First-principles data

[hybrid DFT (HSE06)] AlO6Pb2Ta in #225: calculated electronic band gap = 3.76 eV
[PBE+U] Fe4O5 in #63: calculated electronic band gap = 0.71 eV
[r2SCAN+rVV10] NaTaCl6 in P312: calculated electronic band gap = 3.18 eV
[hybrid DFT (HSE06)] AgLuSe2 in #166: calculated electronic band gap = 2.53 eV
[HSEsol] HgO2Sr in #194: calculated electronic band gap = 3.95 eV
[r2SCAN+rVV10] Be2N2Sr in #164: calculated electronic band gap = 1.54 eV
[hybrid DFT (HSE06)] BaCuTe3Y in #63: calculated electronic band gap = 1.22 eV
[DFT (r2SCAN)] CoF3La2O3 in #15: calculated electronic band gap = 0.76 eV
[DFT (PBEsol)] LaLiO6Tc2 in #26: calculated electronic band gap = 0.52 eV
[DFT (r2SCAN)] CPU2 in #166: calculated electronic band gap = 0.00 eV
[hybrid DFT (HSE06)] tetragonal KN3 in #140: calculated electronic band gap = 5.52 eV
[hybrid DFT (HSE06)] Mn5Se2S3 in R3m: calculated electronic band gap = 3.09 eV
[HSEsol] AsNa3 in #194: calculated electronic band gap = 0.74 eV
[DFT (r2SCAN)] LiCdP in Pnma: calculated electronic band gap = 1.21 eV; vs expt.: LiCdP (half-Heusler, F-43m): band gap = 1.3 eV
[DFT (PBE)] Bi3Br2IrSn in #12: calculated electronic band gap = 0.45 eV
[r2SCAN+rVV10] F5Pa in #97: calculated electronic band gap = 2.94 eV
[hybrid DFT (HSE06)] Cu2S4SiZn in #7: calculated electronic band gap = 3.06 eV; vs expt.: Cu2S4SiZn (α, orthorhombic): band gap = 3.25 eV
[r2SCAN+U] Co2F12Na5 in #1: calculated electronic band gap = 1.27 eV
[r2SCANh] BeLi2S2 in #43: calculated electronic band gap = 4.34 eV
[hybrid DFT (HSE06)] Se3Th in #11: calculated electronic band gap = 2.11 eV
[GW (G₀W₀@HSE06)] H4I7N in #160, start: HSE06: calculated electronic band gap = 2.56 eV
[r2SCAN+rVV10] ordered Cs0.25Rb0.75Cl in #229: calculated electronic band gap = 5.80 eV
[hybrid DFT (HSE06)] Cs2CeCl6 in P-3m1: calculated electronic band gap = 3.21 eV
[hybrid DFT (HSE06)] chalcopyrite As2GeZn: calculated electronic band gap = 0.87 eV; vs expt.: band gap = 1.15 eV (chalcopyrite, 300 K)